DFT results

We ran r2SCAN+U on LuMn2O5 in Pbam, no. 55 and found that its per-atom electron population of the occupied Lu(5d) states is 1.1, its centroid of the occupied Lu 5d PDOS (E_VBM = 0) is -3.84 eV, its per-atom electron population of the occupied Lu(4f) states is 14, its centroid of the occupied Lu 4f PDOS (E_VBM = 0) is -2.78 eV, its per-atom electron population of the occupied Mn(3d) states is 4.8 and its centroid of the occupied Mn 3d PDOS (E_VBM = 0) is -3.94 eV. We ran r2SCAN on Ca3Ag4Sn7 in C2/m, no. 12 and found that its ρλ along the worst axis is 38.4 ×10⁻¹⁶ Ω m². We ran r2SCAN+rVV10 on Ca4YSe5 in I4/m, no. 87 and found that its ρλ along the worst axis is 39.3 ×10⁻¹⁶ Ω m². We ran r2SCAN on ordered Cu3In0.2Al0.8 in P4/mmm, no. 123 and found that its volume-normalised absorption cross-section of a small spherical particle in water over 400–700 nm is 24 μm²/μm³ and its volume-normalised absorption cross-section of a small spherical particle in water over 700–1350 nm is 0.79 μm²/μm³. We ran r2SCAN on NbVNiIr in Pmmm, no. 47 and found that its ⟨V_Bader⟩(Nb) is 13.0 Å^3, its ⟨V_Bader⟩(V) is 10.0 Å^3, its ⟨V_Bader⟩(Ni) is 12.7 Å^3 and its ⟨V_Bader⟩(Ir) is 19.8 Å^3. We ran r2SCAN on Hf3Al3C in Fd-3m, no. 227 and found that its ε1 at 633 nm is 5.4 and its absorptive part ε2 of the complex permittivity for 633 nm light is 15. When Na2InCrSe4 in P2/m is calculated with HSE06, the calculated E_gap is 1.63 eV. When ordered Ba0.25Ca0.75Se in P6_3/mmc, no. 194 is calculated with r2SCAN+rVV10, the elastic stiffness C11 is 84.5 GPa, the elastic stiffness C12 is 29.6 GPa, the elastic stiffness C13 is 31.6 GPa, the elastic stiffness C33 is 90.9 GPa and the elastic stiffness C44 is 38.2 GPa. When LaSc2MgCu4 in R-3m, no. 166 is calculated with r2SCAN, the volume is 19.1 Å^3/atom. We ran r2SCAN+rVV10 on C11H14ClN3O in P2_1, no. 4 and found that its electric field gradient Vzz at O is -14.1 ×10²¹ V/m², its EFG asymmetry parameter η at the O site is 0.38, its magnitude of the O quadrupole coupling constant is 8.70 MHz, its highest zero-field quadrupole resonance frequency of the O nuclei is 2.54 MHz, its electric field gradient Vzz at Cl is -3.35 ×10²¹ V/m² and its EFG asymmetry parameter η at the Cl site is 0.48. We ran r2SCAN+U on SrCo2SbF8 in P-1, no. 2 and found that its per-atom electron population of the occupied Co(3d) states is 7.5, its occupied Co 3d band center relative to the Fermi level is -3.41 eV, its per-atom electron population of the occupied Sb(5s) states is 1.9, its occupied Sb 5s band center relative to the Fermi level is -9.39 eV, its per-atom electron population of the occupied Sb(5p) states is 1.0 and its occupied Sb 5p band center relative to the Fermi level is -8.78 eV. When MgFeAs in P4/nmm is calculated with r2SCAN, the volume-normalised absorption cross-section of a small spherical particle in water over 400–700 nm is 10 μm²/μm³ and the volume-normalised absorption cross-section of a small spherical particle in water over 700–1350 nm is 2.7 μm²/μm³. When Sc2Zr3Ru2 in C2/m, no. 12 is calculated with r2SCAN, the electronic DOS at the Fermi energy is 0.97 per eV per atom. We ran r2SCAN+rVV10 on Sr2La4As3O2 in I4/mmm and found that its unscreened Drude plasma energy is 2.54 eV, its minimum Drude plasma frequency over polarization directions is 0.24 eV, its position of the lowest plasmon resonance is 11.76 eV, its percentage of solar radiation absorbed by an opaque slab is 65 %, its luminous transmittance of a 10 nm thick film is 61 % and its hyperbolic bandwidth is 0.09 eV. We ran r2SCAN on Hf in P6_3/mmc, no. 194 and found that its ωp is 4.39 eV, its rms Fermi velocity ⟨v_F²⟩^(1/2) is 3.81 ×10⁵ m/s, its λ × ρ0 is 10.2 ×10⁻¹⁶ Ω m², its minimum plasma frequency is 3.47 eV, its maximum Drude plasma frequency is 4.78 eV and its product of resistivity and electron mean free path along the most favourable axis is 8.72 ×10⁻¹⁶ Ω m². When Pd6PtGa in P4/mmm, no. 123 is calculated with r2SCAN, the elastic stiffness C11 is 219 GPa, the elastic stiffness C12 is 177 GPa, the elastic stiffness C13 is 177 GPa, the elastic stiffness C33 is 226 GPa, the elastic stiffness C44 is 77.0 GPa and the elastic stiffness C66 is 78.8 GPa.